{"compound": "Sn2MgO3", "space_group": "P21/m", "system": "neutral O vacancy (next to 4 Sn), 24-site supercell", "method": "PBE+D3(BJ)", "mean outward shift of the defect site's first shell of neighbours [Å]": -0.075, "largest shift of a host atom [Å]": 0.293}
{"compound": "Al4CdZnO8", "space_group": "F-43m", "method": "DFT-PBEsol", "volume [Å³ per atom]": 10.1}
{"compound": "Al5P4As", "space_group": "R3m", "system": "(11-20)-oriented surface, d_slab = 3.9 Å", "method": "SevenNet-l3i5 (machine-learned potential)", "surface energy [J/m²]": 0.71}
{"compound": "MgO2", "space_group": "R-3m", "system": "(11-20)-oriented surface, d_slab = 6.3 Å", "method": "DFT-PBE", "remark": "doubtful: it includes the strain energy of another functional's geometry", "surface energy [J/m²]": 1.39}
{"compound": "SnPbSe3", "space_group": "R3m", "system": "2D sheet, thickness of 3 layers", "method": "rev-vdW-DF2", "calculated band gap [eV]": 0.00}
{"compound": "AlVLi2O4", "system": "(100)-oriented slab, thickness ≈ 10 Å, indices referred to the ordered cell, Co substituted for the outermost V", "method": "DFT-PBEsol", "ionization potential [eV]": 3.61}
{"compound": "NiMoP2", "space_group": "P63/mmc", "system": "(10-10) surface, 11.6 Å film", "method": "DFT-r2SCAN", "density of states within about 0.2 eV of the Fermi level [states/eV per atom]": 0.416}
{"compound": "L12 MnNi3", "system": "(111)-oriented surface, d_slab = 4.0 Å", "method": "DFT-PBEsol", "mean distance to the nearest neighbour [Å]": 2.417, "distance between the film's outermost nuclei [Å]": 2.229, "shortest distance between two atoms [Å]": 2.394}